{"formula": "Zr10FeSb5", "sg": "C2", "case": "Hf substituting for Zr (6-fold site), 1 in 20", "xc": "r2SCAN", "D(E) averaged from about 0.4 eV below to about 0.4 eV above E_F [states/eV per atom]": 0.708, "DOS spin polarization near E_F [%]": -1.64, "cell spin magnetic moment [μB]": 4.303, "maximum spin magnetic moment on a single atom [μB]": 2.613}
{"formula": "trigonal Ga₃In₂NiY₃", "sg": "P31m", "case": "Zn dopant on a Ga site (Zn_Ga), 1/9 substitution", "xc": "HISS", "D(E) averaged from about 0.4 eV below to about 0.4 eV above E_F [states/eV per atom]": 0.264}
{"formula": "rhombohedral C₃W₂Zr₂", "sg": "R3̄m", "case": "(112̄0)-oriented surface, 6.3 Å thick", "xc": "r2SCAN", "surface energy [J/m^2]": 3.2}
{"formula": "orthorhombic Ag₄Zn₃", "sg": "Cmmm", "case": "neutral Zn vacancy (V_Zn), 28-atom supercell, Zn-rich conditions", "xc": "r²SCAN+D4", "remark": "doubtful", "E_f [eV]": 0.5}
{"formula": "orthorhombic O₃PbZr", "sg": "Imma", "case": "Cu dopant on a Pb site (Cu_Pb), 1/8 substitution", "xc": "r2SCAN", "remark": "doubtful: the moment doesn't fit the electron count, so bands are partly filled on this k-mesh", "cell spin magnetic moment [μB]": 0.852, "maximum spin magnetic moment on a single atom [μB]": 0.528}
{"formula": "Sc2InGaN4", "sg": "Pmmm", "xc": "LDA", "calculated electronic gap between occupied and empty levels [eV]": 0.073}
{"formula": "triclinic As₂CaP₄Sr", "sg": "P1", "xc": "SOGGA11-X", "remark": "doubtful: it includes the strain energy of another functional's geometry", "energy relative to the composition-weighted average of CaAsP₂ and SrAsP₂ in their P1̄ forms [meV per atom]": 6.441}
{"formula": "tetragonal AlCaIr₂Nb", "sg": "I4̄m2", "case": "Ge dopant on an Al site (Ge_Al), 1/5 substitution", "xc": "r2SCAN", "length of lattice vector a [Å]": 4.162, "lattice parameter c [Å]": 11.12, "mean dopant–neighbour distance over the 4 closest atoms [Å]": 2.558, "change in average atomic volume [%]": -0.142}